AgAlInMg (Cm)
functional: MACE-MPA-0 (machine-learned potential)
lowest optical phonon at the zone centre (negative if imaginary): 84.69 cm⁻¹

ZrNiCuAl (F-43m)
functional: PBEsol
bulk modulus: 155 GPa

CdMg4Se6Zn (C2/m)
functional: vdW-DF2
volume: 23.7 Å³/atom

RbCsPdC2 (P3m1)
functional: HSE06
density: 4.070 g/cm³
mean distance to the nearest neighbour: 2.210 Å
lattice constant a: 5.574 Å
lattice constant c: 5.290 Å
mean distance from the Cs site to its 12 nearest neighbours: 3.622 Å

AgLaO (P4/nmm)
functional: HISS
calculated band gap: 0.00 eV

Hg4MgS4Se (R3m)
functional: r2SCAN+D3(BJ)
calculated smallest direct gap: 0.224 eV

S3SbY4 (Cmmm)
functional: HSE06
elastic Debye temperature: 369.0 K

C2CuK (P4/mmm)
functional: r2SCAN
lowest optical phonon at the zone centre (negative if imaginary): 64.10 cm⁻¹
mean electronic relative permittivity: 3.793
long-wavelength refractive index (mean over directions): 1.948

GeSi4 (I-4m2), at 0.5 GPa
functional: LDA
volume: 19.9 Å³/atom

Be2Ge2P3Sb (C2)
functional: HSE06
calculated band gap: 1.04 eV

B2NiPr (Amm2)
functional: MACE-MPA-0 (machine-learned potential)
remark: not the ground state; doubtful: it relaxed to a cell whose proportions differ from the given one's by over 8%
energy of formation: -0.32 eV/atom

O8Sn3Zr (Pmmm)
functional: r2SCAN
bulk modulus: 208 GPa